crystal  symmetry  system  functional  remark  me* [m_0]
cobalt blue (CoAl2O4)  -  -3.6% uniaxial strain along [110]  r2SCAN  doubtful  3.96
K2AgNbS4  #70  -  r2SCAN  doubtful  1.73
ScPb2NbO6  Amm2  -  PBE  doubtful  0.39
1:2 ordered perovskite barium calcium tantalate  -  -  PBEsol  -  0.61
CdSnSTe  #156  -  PBEsol  -  0.38
Lu2TaNbO8  #71  -  r2SCAN  -  1.05
sodium gallium hydride  #137  -  AM05  -  0.45
K2MgZnH6  Fm-3m  -  PBEsol  doubtful: the gap is so narrow that the bands may be inverted  0.28
Zn5S3Se2  #160  -  PBE  -  0.14
InGa2Al3N6  Cm  -  PBE  -  0.21
sodium bismuth sulfide  #141  -  PBEsol  -  0.14
HfSi3C4  #156  -  r2SCAN  -  0.45
GaAlO3  #155  -1.2% biaxial strain in the (11-20) plane  PBEsol  -  0.33
Mg3Cd2O5  #139  -1.2% biaxial strain in the (100) plane  PBE  -  0.24
Cs2LiBiBr6  #225  +0.5% uniaxial strain along [111]  GLLB-SC  doubtful  0.56
sodium lanthanum titanate  #121  -  PBE  doubtful  0.75